Computed values

Formula & Case & Theory & Remark & Result \\
\hline
gas-phase insertion pathway from MoO$_2$Cl$_2$ + SiF$_2$ to MoO$_2$(SiClF$_2$)Cl & - & ωB97X-D3(BJ) & - & activation entropy at 298 K and 1 bar (from separated reactants, singlet path) -161.8 J/(mol K); zero-point contribution to the activation enthalpy (from separated reactants, singlet path) 2.9 kJ/mol \\
the gas-phase reaction HfCpCl3 + cyclo[NHSiH2NHSiH2] → Hf(NHSiH2NHSiH2(cyclo[CHCHCHCHCH]))Cl3 & second reactant: a molecular model of a silazane ring of two Si; surface modeled: silicon nitride & ωB97X-D3(BJ) & another of the model's groups binds in the highest saddle, which may lie too low; a structure keeps a stray imaginary mode & activation entropy at 298 K and 1 bar (from separated reactants, singlet path) -209.2 J/(mol K); zero-point contribution to the activation enthalpy (from separated reactants, singlet path) 7.3 kJ/mol \\
the gas-phase oxidative addition RuCl2(CO)2 + HCl → RuHCl3(CO)2 & - & ωB97X-D3(BJ) & - & activation entropy at 298 K and 1 bar (from separated reactants, singlet path) -141.4 J/(mol K); zero-point contribution to the activation enthalpy (from separated reactants, singlet path) 2.2 kJ/mol \\
gas-phase protolysis Ru(EtCp)2 + HI → Ru(EtCp)I + EtCpH & EtCpH: 1-ethylcyclopentadiene & ωB97X-D3(BJ) & - & activation entropy at 298 K and 1 bar (from separated reactants, singlet path) -147.2 J/(mol K); zero-point contribution to the activation enthalpy (from separated reactants, singlet path) 12.7 kJ/mol \\
Al(CH$_3$CH)(C$_2$H$_5$)$_2$ + CH$_4$ abstraction channel of the gas-phase Al(C$_2$H$_5$)$_3$ + CH$_3$ reaction & - & ωB97X-D3(BJ) & - & activation entropy at 298 K and 1 bar (from separated reactants, doublet path) -119.8 J/(mol K); zero-point contribution to the activation enthalpy (from separated reactants, doublet path) -2.5 kJ/mol \\
the gas-phase oxidative addition CoCp(CO) + CH3OH → CoH(CH3O)Cp(CO) & - & ωB97X-D3(BJ) & - & activation entropy at 298 K and 1 bar (from separated reactants, singlet path) -184.7 J/(mol K); zero-point contribution to the activation enthalpy (from separated reactants, singlet path) -2.6 kJ/mol \\
gas-phase ligand-exchange reaction Si(OCH$_3$)$_4$ + AlH$_3$ → SiH(OCH$_3$)$_3$ + AlH$_2$(CH$_3$O) & - & ωB97X-D3(BJ) & - & activation entropy at 298 K and 1 bar (from separated reactants, singlet path) -158.9 J/(mol K); zero-point contribution to the activation enthalpy (from separated reactants, singlet path) 14.3 kJ/mol \\
gas-phase oxidative addition WCp2 + H2O → WHCp2(OH) & - & ωB97X-D3(BJ) & - & activation entropy at 298 K and 1 bar (from separated reactants, triplet path) -140.5 J/(mol K); zero-point contribution to the activation enthalpy (from separated reactants, triplet path) -2.0 kJ/mol \\
gas-phase silylation reaction ZnCl$_2$ + Si$_2$H$_6$ → Zn(SiH$_3$)Cl + SiH$_3$Cl & - & ωB97X-D3(BJ) & - & activation entropy at 298 K and 1 bar (from separated reactants, singlet path) -138.0 J/(mol K); zero-point contribution to the activation enthalpy (from separated reactants, singlet path) 4.7 kJ/mol \\
the gas-phase reaction Si(CH3)3(N(CH3)2) + HOSiH2OSiH2OH → Si(CH3)3(OSiH2OSiH2OH) + HN(CH3)2 & second reactant: a molecular model of a pair of neighbouring silanols; surface modeled: silica & ωB97X-D3(BJ) & - & activation entropy at 298 K and 1 bar (from separated reactants, singlet path) -224.3 J/(mol K); zero-point contribution to the activation enthalpy (from separated reactants, singlet path) 16.1 kJ/mol \\
gas-phase ligand-exchange reaction WF$_6$ + Zn(C$_2$H$_5$)$_2$ → W(C$_2$H$_5$)F$_5$ + Zn(C$_2$H$_5$)F & - & ωB97X-D3(BJ) & - & activation entropy at 298 K and 1 bar (from separated reactants, singlet path) -169.3 J/(mol K); zero-point contribution to the activation enthalpy (from separated reactants, singlet path) 4.4 kJ/mol \\
gas-phase reaction Ti(N(CH3)2)4 + C6H5OH → Ti(OC6H5)(N(CH3)2)3 + HN(CH3)2 & second reactant: a molecular model of a phenolic hydroxyl; surface modeled: an oxidised carbon mask, or a resist & ωB97X-D3(BJ) & - & activation entropy at 298 K and 1 bar (from separated reactants, singlet path) -200.8 J/(mol K); zero-point contribution to the activation enthalpy (from separated reactants, singlet path) -0.8 kJ/mol \\